Computed values

r²SCAN gives the 119Sn Mössbauer spectrum of Au4In3Sn3 (Cm) an average isomer shift relative to CaSnO3 or SnO2 of 2.46 mm/s.
r2SCAN+rVV10 gives C12H9CoO4 (C2/c) a 3d orbital population per Co atom (occupied states) of 7.5, a mean energy of the filled cobalt 3d states measured from the valence band edge of -1.01 eV, a 1s orbital population per H atom (occupied states) of 0.6, a mean energy of the filled hydrogen 1s states measured from the valence band edge of -6.10 eV, a 2p orbital population per C atom (occupied states) of 2.6 and a mean energy of the filled carbon 2p states measured from the valence band edge of -4.68 eV.